single Al adatom on clean ZrN(100)
functional: transition-state theory on r2SCAN+rVV10
remark: this method missed its lab check on barriers; the program warned about an electronic state
rate per path of hopping in the easiest direction (25 °C): 1e-09 s⁻¹
rate per path of hopping in the easiest direction (100 °C): 2.4e-05 s⁻¹
rate per path of hopping in the easiest direction (250 °C): 2.5 s⁻¹
rate per path of hopping in the easiest direction (400 °C): 1500 s⁻¹

beta-gallium oxide (space group No. 12), vanadium substituting for Ga, Ga sublattice position coordinated by 6 O atoms, mean separation 2.00 Å, total spin magnetization 1 μB (charge state +1), 2 μB (charge state 0)
functional: DFT (r2SCAN)
remark: the host also self-traps holes; such barriers missed their lab check, and real ones can be far lower
classical capture barrier from the configuration-coordinate curves (hole capture at charge 0): 0.31 eV
Marcus capture barrier (hole capture at charge 0): 0.27 eV

(001)-oriented anatase TiO2 after surface hydroxylation (4.7 × 10¹⁴ terminal OH groups/cm²), N atom (in C6H18N3Zr; bonded to 2 C and Zr) of the adsorbed product of the step O-H* + Zr(NMe2)4 → O-Zr(NMe2)3* + HNMe2, coverage 0.78 × 10¹⁴ cm⁻²
functional: r2SCAN+rVV10
remark: the real surface's full reconstruction is left out; the product may have lower forms
bond length N-C: 1.45 Å
bond length N-Zr: 2.07 Å
height above the adsorbate-free surface's top heavy atom: 2.5 Å

one Ta adatom at the A step of Rh(111), the step with a square microfacet
functional: RPBE
remark: the same calculation in r2SCAN+rVV10 missed its lab check on metal adatoms; the adatom is metastable, as it's lower once it enters or rearranges the surface
adsorption energy at the step's foot, from the free atom (negative if bound): -8.385 eV

O vacancy with added 2 H near the interface of amorphous Al2O3 on ZnO(11-20), 0.5 Å deep in a-Al2O3, measured from interface 1
functional: HISS
remark: one site in one model; shallow levels aren't counted; the passivant doesn't stay bonded at the defect
stable charge with the Fermi level at the VBM of ZnO: 4 e
stable charge with the Fermi level at the CBM of ZnO: 2 e

monoclinic Al7BN8 (space group Cm), Er substituting for B, alloy with an ordered atomic arrangement
functional: DFT (r2SCAN)
remark: this charge state isn't settled
distance from the Er atom to its nearest neighbour, N (charge -2): 2.15 Å
displacement of the Er atom from the lattice site (charge -2): 0.16 Å

CuAu-I ordered In0.5Ga0.5As, Te_As center, ordered alloy, lowest-energy configuration for each charge state
functional: DFT (r2SCAN)
remark: not checked against measurements
relaxation volume (charge +1, Fermi level at the valence band top): 15.4 Å³
relaxation volume (charge +1, Fermi level at the conduction band bottom): 30.8 Å³
slope of the formation energy with tensile biaxial strain in the (001) plane (charge +1, Fermi level at the valence band top): -98 meV/%
slope of the formation energy with tensile strain under uniaxial stress along [100] of the tetragonal cell (charge +1, Fermi level at the valence band top, minimum over orientations): -57 meV/%
slope of the formation energy with tensile strain under uniaxial stress along [100] of the tetragonal cell (charge +1, Fermi level at the valence band top, maximum over orientations): -40 meV/%

ZnO (zinc oxide), nearest-neighbor Ag_Zn–S_O pair, charge 0, spin 1/2, about C3v symmetry, nucleus: Ag with 3 O at 2.19 to 2.21 Å and 1 S at 2.32 Å, part of the defect and with the most spin
functional: r2SCAN on HSE06 geometries
remark: transition-metal guests' couplings missed their lab check; the orbital term is left out, and may be large
isotropic ¹⁰⁷Ag hyperfine coupling a: 71.8 MHz
axial ¹⁰⁷Ag hyperfine coupling b (A∥ = a + 2b): -24.9 MHz

transition state for N diffusion into Si/Ti-terminated Ti5Si3(0001), 10.4 nitrogen adatoms per square nanometer (5 per cell), all left on the surface but the most weakly bound, which is between its best surface site and its best buried site no deeper than 2.15 Å
functional: rev-vdW-DF2
remark: the highest saddle may be that of a move along the surface
height of N above the clean surface's top atoms: 1.19 Å
distance from N to the nearest Si: 1.66 Å
distance from N to the nearest Ti: 1.86 Å
distance from N to the nearest other N of the layer: 2.63 Å
Bader charge of N: -1.71 e

Ru substituting for Al at the coincidence interface of Al-terminated θ-CuAl2(001) with two sheets of graphene, 1.08 nm² per solute atom, 3:20 coincidence of surface unit cells, 15° in-plane rotation, strain in graphene of 3.5% and -0.4%
functional: rev-vdW-DF2
remark: not checked against measurements; an idealized interface, with no sites tried inside the graphene
segregation energy from a substitutional site in bulk CuAl2 (negative if bound) (most stable site): -0.24 eV

α-cristobalite SiO2(101) slab terminated by 4.9 single Si–OH groups per nm² of surface, etch step (*O)SiF(CH3)2 + HF(g) → *OH + SiF2(CH3)2(g) (HF breaking the last Si-O back bond), A_cell = 1.63 nm²
functional: r2SCAN+rVV10
length of the new O-H bond in the product: 0.97 Å

Si (silicon), nearest-neighbor Se_Si–Sn_Si pair, most stable configuration of each charge state
functional: DFT (r2SCAN)
lowest principal value of the elastic dipole (positive if it expands the crystal) (charge +2, Fermi level at the valence band top): 9.6 eV
middle principal value of the elastic dipole (positive if it expands the crystal) (charge +2, Fermi level at the valence band top): 10.8 eV
highest principal value of the elastic dipole (positive if it expands the crystal) (charge +2, Fermi level at the valence band top): 10.8 eV

adsorbate-free Ag(111) surface, ordered monolayer of the phosphonic acid C6H7O3P (R-PO(OH)2 → RPO3H* + ½ H2, R = phenyl), coverage 3.47 molecules nm⁻², 1 per surface cell
functional: optB88-vdW on rev-vdW-DF2 geometries
remark: not checked against measurements
reaction energy per molecule (from the uncoated surface and the gas, negative if favourable): -1.58 eV

4H-SiC (space group P63mc), Be on Si's site next to Ge on Si's site, 4H polytype, charge -1, spin 1/2, on the hexagonal site of Si and the hexagonal site of Si, about C1 symmetry, nucleus: Si with 4 C at 1.86 to 1.90 Å, 1.86 Å from the atom with the most spin
functional: hybrid DFT (HSE06)
net spin on the atom (in its Voronoi cell): 0.007 electrons
net s spin on the atom (in its PAW sphere): -0.003 electrons
net p spin on the atom (in its PAW sphere): -0.004 electrons
net d spin on the atom (in its PAW sphere): 0.010 electrons

V2AlC (vanadium aluminum carbide) (space group No. 194), Sb_C center
functional: RPBE on r2SCAN geometries
remark: not checked against measurements
solution energy (against bulk Sb and diamond): 8.16 eV

HfO2 (hafnium oxide) (space group No. 29), C_O center, charge +1, at a 4-fold site of O, C1 symmetry, local vibrational mode: the only one, mainly a stretch of O-C
functional: HSE06 at r2SCAN's lattice
remark: its lab check passed, but had no case like this
harmonic wavenumber: 988 cm-1

N on Si's site with added H near the interface of SiO2 on Si0.75Ge0.25(001) strained to Si, 8.1 Å into the Si0.75Ge0.25 from interface 1
functional: DFT (r2SCAN)
remark: one site in one model; the passivant doesn't stay bonded at the defect; not checked against measurements
passivation reaction energy (negative if exothermic) exchanging atoms with H2 molecules (Fermi level at mid-gap of Si0.75Ge0.25): -0.42 eV

As dangling bond with two Ga and one Al back bonds near the interface between Al2O3 and As-terminated GaAs(001), 1.0 Å into the GaAs from interface 2, the lower As-terminated (001) face of GaAs against Al2O3, total charge 0, reaction: As-H → bare As + H on a nearby anion
functional: HISS + transition-state theory with a kT/h prefactor
remark: one path at one site in one model; not checked against measurements
log10 of the zero-point-corrected forward rate per second (at 125 °C): -12.3
log10 of the zero-point-corrected forward rate per second (at 400 °C): -1.8
log10 of the zero-point-corrected reverse rate per second (at 125 °C): 6.5
log10 of the zero-point-corrected reverse rate per second (at 400 °C): 9.3

O_i in a-In-Ga-Zn-O (In:Ga:Zn = 4:2:3), at a site where it rests at charge 0 as a peroxide ion, with O bonded to In at 2.14 Å, In at 2.25 Å, In at 2.34 Å, and O bonded to In at 2.15 Å
functional: HISS
remark: a learned potential made the glass; not checked against measurements, and a related check on crystals missed; a single hole may be bound too weakly; one site in one model
transition level below conduction band (0/-1): 0.67 eV
transition level above valence band (0/-1): 2.47 eV

near-interface Si dangling-bond defect backed by one N and two C at nitrided SiO2 on 4H-SiC(11-20), 0.6 Å into the 4H-SiC from interface 1, total charge 0, reaction: Si• + H2O → Si-OH + H
functional: r2SCAN+rVV10
remark: one path at one site in one model; the bonds that change differ from those named; the reactants have a lower arrangement; not checked against measurements
forward barrier: 0.71 eV
reaction energy (final less initial state): -0.16 eV

the gas-phase protolysis GaClF2 + HCl → GaCl2F + HF
functional: PBE0-D3(BJ)//ωB97X-D3(BJ)
remark: the same calculation in ωB97M-V missed its lab check on activation energies; the saddle lies below the separated products
activation enthalpy at 298 K (from separated reactants, singlet path): -38.0 kJ/mol

a free-standing (001) film of 6 cation layers cut from polar orthorhombic (Pca21) Hf0.5Zr0.5O2, polar axis c, Hf and Zr in alternate planes, 1×2 cell, with 2 × (OH⁻ added on the positive face and H⁺ added on the negative face), doped with 2 Sc for Hf and 1 O vacancy per 53 Å² cell, dopants in the outermost cation layer at the polarization's negative face
functional: r2SCAN+rVV10
remark: this method missed its lab check; includes a rearrangement of a face with the dopants in the middle
segregation energy from the film's middle (negative if favorable): -0.483 eV per Sc

bare W(110) slab, C atom (bonded to H, N and 2 C; one of 2 alike) of intact adsorbed SiH3(NiPr2), coverage 0.88 × 10¹⁴ cm⁻²
functional: r2SCAN ΔSCF on r2SCAN+rVV10 geometries
remark: not checked against measurements; partly dissociated, with a bond stretched by over 18%; at best metastable, as a reacted form is lower
initial-state part of the C 1s shift (relative to C bonded to H, N and 2 C in gaseous SiH3(NiPr2), after adding the adsorbate-free surface's work function): 0.81 eV

gaseous SiH2(NiPr2), name: (diisopropylamido)dihydridosilicon
functional: binary-encounter-Bethe (BEB) theory on Hartree-Fock orbitals with an ωB97M-V threshold
remark: this method missed its lab check
peak total electron-impact ionization cross section: 21.7 Å²

Ti2AlN (space group No. 194), vanadium substituting for Al
functional: RPBE on r2SCAN geometries
remark: not checked against measurements
solution energy (against bulk V and bulk Al): 1.34 eV

short-circuited metal-insulator-metal stack (metal: Pt(111), insulator: wurtzite Al0.67Sc0.33N(0001)), 8 cation planes thick, ordered alloy with zigzag chains of the rarer cation, fcc Pt strained to fit the film, abrupt single-domain model, with Mo in place of the metal of the electrode's first plane at its top interface, at the top electrode
functional: RPBE on r2SCAN+rVV10 geometries
remark: the same calculation in r2SCAN+rVV10 missed its lab check; an electrode reconstructed; includes any change in the interface's bonding
change in the electron barrier on polarization switching (pointing away from the electrode minus toward it): -0.65 eV

vacancy on an O site with F incorporated, near the interface of Al2O3 on InAs(001) with In termination, 0.4 Å into the amorphous Al2O3 from interface 1, the upper cation-terminated (001) face of InAs against Al2O3
functional: TASK
remark: one site in one model; one charge is only metastable; includes a wider rearrangement of the stack; the same calculation in HSE06 missed its lab check
transition level above valence band of InAs (+1/-1): 1.24 eV

SnF4 (001) surface, reaction Sn* + 4 F* + 3 NH3(g) → Sn vacancy + SnF(NH2)3(g) + 3 HF(g) at a top Sn atom (originally bonded to 6 F), 1.65 nm² slab cell
functional: HSE06-D3(BJ)//r2SCAN+rVV10
remark: r2SCAN+rVV10 missed its lab check on which materials etch
overall reaction energy per atom removed: 5.23 eV

gas-phase dissociation Ti(OMe)4(NHMe2)⁻ → Ti(OMe)4⁻ + HNMe2
functional: ωB97M-V//ωB97X-D3(BJ)
remark: not checked against measurements
dissociation energy at 0 K: 0.62 eV

V_O containing one H in amorphous In_1Ga_1Sn_1O_x, defect charge 0, H bridging Ga and In at 1.64 and 2.19 Å respectively, H to nearest O 2.47 Å
functional: DFT (r2SCAN)
remark: a learned potential made the glass
Bader charge of H: -0.45 e

gas-phase protonolysis TS for SiH2FI + HF → SiH2F2 + HI, singlet PES
functional: ωB97X-D3(BJ)
magnitude of the imaginary frequency: 201 cm-1
total Hirshfeld charge on the first reactant's atoms: -0.11 e

GeTe (space group R3m), polar rhombohedral structure, in tension along [2-1-13], other stresses relaxed
functional: DFT (r2SCAN)
shortest Ge-Te distance (among the unstrained crystal's neighbours, at the highest stress): 2.78 Å
longest Ge-Te distance (among the unstrained crystal's neighbours, at the highest stress): 3.64 Å